{"compound": "CoAl", "space_group": "Pm-3m", "system": "Ar trapped at a vacancy of Co", "method": "r2SCAN+rVV10 on rescaled r2SCAN geometries", "remark": "not checked against measurements; run without spin, though r2SCAN would give the crystal moments; the small cell strains the interstitial, raising its energy", "common logarithm of the vacancy content per matrix atom that puts half of the Ar in Ar–vacancy complexes at 100 °C": -72.4, "common logarithm of the vacancy content per matrix atom that puts half of the Ar in Ar–vacancy complexes at 400 °C": -40.1, "common logarithm of the vacancy content per matrix atom that puts half of the Ar in Ar–vacancy complexes at 800 °C": -25.1}
{"compound": "TiAlN2", "space_group": "I4_1/amd", "system": "one Ar atom captured by the Ti monovacancy", "method": "r2SCAN+rVV10 on rescaled r2SCAN geometries", "remark": "not checked against measurements; the small cell strains the interstitial, raising its energy; the lone vacancy reconstructs, with one Al atom moved from its own site to a site of Ti", "common logarithm of the vacancy content per matrix atom that puts half of the Ar in Ar–vacancy complexes at 100 °C": -75.2, "common logarithm of the vacancy content per matrix atom that puts half of the Ar in Ar–vacancy complexes at 400 °C": -41.6, "common logarithm of the vacancy content per matrix atom that puts half of the Ar in Ar–vacancy complexes at 800 °C": -26.1}
{"compound": "OsAl", "space_group": "Pm-3m", "system": "one Ar atom captured by the Al monovacancy", "method": "r2SCAN", "remark": "not checked against measurements; the small cell strains the interstitial, raising its energy; the lone vacancy reconstructs, with one Os atom moved from its own site to a site of Al", "common logarithm of the vacancy content per matrix atom that puts half of the Ar in Ar–vacancy complexes at 100 °C": -84.7, "common logarithm of the vacancy content per matrix atom that puts half of the Ar in Ar–vacancy complexes at 400 °C": -46.8, "common logarithm of the vacancy content per matrix atom that puts half of the Ar in Ar–vacancy complexes at 800 °C": -29.2}
{"compound": "RhAl", "space_group": "Pm-3m", "system": "Ar trapped at a vacancy of Rh", "method": "PBEsol on rescaled r2SCAN geometries", "remark": "not checked against measurements; the small cell strains the interstitial, raising its energy", "common logarithm of the vacancy content per matrix atom that puts half of the Ar in Ar–vacancy complexes at 100 °C": -82.7, "common logarithm of the vacancy content per matrix atom that puts half of the Ar in Ar–vacancy complexes at 400 °C": -45.7, "common logarithm of the vacancy content per matrix atom that puts half of the Ar in Ar–vacancy complexes at 800 °C": -28.6}